Simulation summary

Q: What does r²SCAN molecular dynamics give for the recoil ejection of H from the surface of (110)-oriented Si slab with each top Si atom singly terminated by H (initial kinetic energy 3.763 eV on the highest H atom (1 H-Si bond to the surface), velocity 25° from the outward normal at a random open azimuth, 1.25 nm² cell, 0 K, one trajectory)?
A: The local moment μ_H (within atomic spheres, t = 2.47 fs) is 0.00 μB, the local moment μ_H (within atomic spheres, t = 5.16 fs) is 0.00 μB, the local moment μ_H (within atomic spheres, t = 10.52 fs) is 0.32 μB, the local moment μ_H (within atomic spheres, t = 21.75 fs) is 0.37 μB and the local moment μ_H (within atomic spheres, t = 46.34 fs) is 0.38 μB.